Simulation summary

* HfTi2Rh2NiAl3 [Amm2]: PBEsol enthalpy of formation -0.73 eV/atom
* InSnTe3 [P-31m]: LDA enthalpy of formation -0.17 eV/atom